DFT-r2SCAN run on LaIr3Ge2 (P6/mmm) finished: Re ε_r at 633 nm wavelength = -2.0, ε″(633 nm) = 18